When the (101) surface plane of cooperite (PtS) (18.3 Å thick film) is calculated with PBE0@PBE, the electron affinity is 4.64 eV. We ran DFT-PBEsol on the In3NPAs (11-20) surface (space group #156) (4.0 Å thick film) and found that its mean NN distance is 2.299 angstrom, its slab thickness d between the centres of the outermost atoms is 2.955 angstrom and its shortest nearest-neighbor distance is 2.063 angstrom. We ran DFT-PBE on the hexagonal FeSe (11-20) surface (space group #194) (7.7 Å thick film) and found that its E_surf is 0.42 J/m2. When a neutral Li interstitial in Cs2PtCl6 (space group Fm-3m) (36-atom cell, from the pure elements) is calculated with BLYP (remark: doubtful: it includes the strain energy of another functional's geometry), the defect formation enthalpy ΔHf is -1.63 eV. When NiZnGa2 intermetallic (space group #164) is calculated with DFT-PBE, the DOS at the Fermi level is 0.500 states/eV per atom and the average Fermi velocity is 8.029 10⁵ m/s. We ran DFT-PBE on the N_S defect in Zr2O2TeS (space group #4) (1 out of 4) and found that its ΔE_sub is 1.96 eV. We ran PET-OMAD-S (machine-learned potential) on Cd8Te6SeS (space group #216) and found that its Hill shear modulus is 12.64 GPa, its VRH Young's modulus is 34.50 GPa, its Γ-point frequency of the computational cell's topmost phonon branch is 231.8 cm-1, its excess enthalpy over a mechanical mixture of P-43m Cd4Te3Se and P-43m Cd4Te3S is 0.553 meV per atom, its isotropic Poisson ratio (VRH) is 0.365 and its longitudinal wave velocity of the polycrystalline aggregate is 3.222 km/s. When Si10C8SnGe (space group P1) is calculated with GFN1-xTB (tight binding), the Hill shear modulus is 88.54 GPa, the VRH Young's modulus is 223.7 GPa, the Γ-point frequency of the computational cell's topmost phonon branch is 813.8 cm-1 and the excess enthalpy over a mechanical mixture of Cm Si5C4Ge and Cm Si5C4Sn is -10.29 meV per atom. When the Va_In⁰ defect in indium phosphide (InP3) (space group #166) (32-site supercell) is calculated with DFT-PBE, the average displacement of first-nearest-neighbor atoms away from the defect site is 0.080 angstrom and the largest atomic shift in the host crystal is 0.174 angstrom. We ran DFT-HSE06 on F substituting for O (site 2 of 3) in BaSrHf2O6 (space group Imm2) (16.7% F) and found that its computed width of the largest electronic gap close to EF is 4.975 eV and its computed HOMO-LUMO energy gap ΔEHL is 0.000 eV. When Ga2GeSiO7 (space group #8) is calculated with SevenNet-l3i5 (machine-learned potential), the Γ-point frequency of the computational cell's topmost phonon branch is 1008 cm-1. When Li3PS2Se2 (space group #42) is calculated with PET-OMAD-S (machine-learned potential), the volume per atom is 20.7 Å³ per atom. When the (010) surface plane of titanium niobium nitride (TiNb2N3) (space group #63) (7.6 Å thick film) is calculated with DFT-r2SCAN, the electronic DOS in a window of about ±0.2 eV centered on the Fermi energy is 0.443 states/eV per atom. When the (111) surface of antifluorite Li2S (space group Fm-3m) (6.6 Å film) is calculated with revPBE+D3(BJ), the computed band gap is 3.73 eV. When indium gallium phosphide (InGaP2) (space group #26) is calculated with DFT-r2SCAN, the computed band gap is 1.26 eV. In experiments on Ga0.5In0.5P (alloy, F-43m), the band gap is 1.85 eV (direct). When the (110) surface plane of zirconium tantalum carbide (Zr4TaC5) (space group #139) (4.6 Å thick film) is calculated with DFT-PBEsol, the work function φ is 3.14 eV.